Simulation summary

When hexagonal Mn₅(AsO₄)₃Cl (P6₃/m) is calculated with r2SCAN+U, the average partial charge on manganese by Bader partitioning is 1.59 e, the average partial charge on arsenic by Bader partitioning is 2.80 e, the average partial charge on oxygen by Bader partitioning is -1.30 e and the average partial charge on chlorine by Bader partitioning is -0.75 e.
When hexagonal Ba₂YZn₆ (P6/mmm) is calculated with DFT-r2SCAN, the ε″ (interband, 3 eV) is 6.4 and the ε″ (interband, 5 eV) is 4.2.
When CrGePO (P4/nmm) is calculated with DFT-HSE06, the calculated bandgap energy is 0.00 eV.
When orthorhombic Pt₂Cu₅Zn (Pbam) is calculated with DFT-r2SCAN, the ε″ (interband, 3 eV) is 10 and the ε″ (interband, 5 eV) is 5.1.
We ran DFT-r2SCAN on monoclinic Na₃Bi₂NpS₆ (C2/m) and found that its principal EFG component V_zz at the Bi site is -2.18 ×10²¹ V/m², its EFG asymmetry parameter η at the Bi site is 0.04, its Bi quadrupolar coupling constant C_Q (absolute value) is 22.3 MHz and its Bi NQR frequency ν_NQR (highest line) is 3.71 MHz.
When orthorhombic Cs₂RuCl₂F₄ (Fmmm) is calculated with DFT-r2SCAN, the electron DOS mass m_de is 19 m_0, the effective density of states for electrons at T = 300 K is 2e+21 cm⁻³, the CB1–CB2 separation within the CBM spin channel is 0.27 eV, the m_h* is 8.4 m_0, the DOS effective mass m*_DOS (holes) is 7.1 m_0 and the N_v at 300 K is 4.7e+20 cm⁻³.
When rhombohedral CsK₂AcI₆ (R3) is calculated with r2SCAN+rVV10, the principal EFG component V_zz at the Cs site is 3.72 ×10²¹ V/m², the EFG asymmetry parameter η at the Cs site is 0.00, the Cs quadrupolar coupling constant C_Q (absolute value) is 0.309 MHz, the Cs NQR frequency ν_NQR (highest line) is 0.066 MHz, the principal EFG component V_zz at the Ac site is -3.64 ×10²¹ V/m² and the EFG asymmetry parameter η at the Ac site is 0.00.
When monoclinic SrAg₂MnV₂O₈ (C2/c) is calculated with r2SCAN+U, the average spin moment m_s per Mn site including the moments it induces is 5 μ_B.